DFT results

r2SCAN+rVV10 run on cubic SrTiO3 (Pm-3m), neutral O vacancy, 40-atom cell, from the pure elements (remark: doubtful) finished: defect formation energy = 6.11 eV